We ran r²SCAN on the Au-Zn-Ga compound AuZnGa (F-43m, cubic) and found that its absorption of a small sphere in water (400 to 700 nm) is 20 μm²/μm³ and its absorption of a small sphere in water (700 to 1350 nm) is 1.7 μm²/μm³. When BaSrMgAg (F-43m) is calculated with r²SCAN, the absorption of a small sphere in water (400 to 700 nm) is 28 μm²/μm³ and the absorption of a small sphere in water (700 to 1350 nm) is 15 μm²/μm³. We ran r²SCAN on the La-Ag-Au compound La2AgAu (Pmc2_1, orthorhombic) and found that its absorption of a small sphere in water (400 to 700 nm) is 26 μm²/μm³ and its absorption of a small sphere in water (700 to 1350 nm) is 5.2 μm²/μm³. When Zr4C2Sb (Cmcm, orthorhombic) is calculated with r²SCAN, the absorption of a small sphere in water (400 to 700 nm) is 14 μm²/μm³ and the absorption of a small sphere in water (700 to 1350 nm) is 5.7 μm²/μm³. We ran r²SCAN on Ti4HgGaN2 (titanium mercury gallium nitride) (P-6m2, hexagonal) and found that its absorption of a small sphere in water (400 to 700 nm) is 16 μm²/μm³ and its absorption of a small sphere in water (700 to 1350 nm) is 4.6 μm²/μm³. We ran r²SCAN on the Ho-Ni-Al compound HoNiAl (P-62m, hexagonal) and found that its absorption of a small sphere in water (400 to 700 nm) is 15 μm²/μm³ and its absorption of a small sphere in water (700 to 1350 nm) is 6.9 μm²/μm³. We ran r2SCAN+U on Ba2NiPaO6 (barium nickel protactinium oxide) (Fm-3m, cubic) and found that its absorption of a small sphere in water (400 to 700 nm) is 1.9 μm²/μm³ and its absorption of a small sphere in water (700 to 1350 nm) is 19 μm²/μm³. We ran r²SCAN on B2 W0.5Mo0.5 and found that its absorption of a small sphere in water (400 to 700 nm) is 9.6 μm²/μm³ and its absorption of a small sphere in water (700 to 1350 nm) is 4.7 μm²/μm³.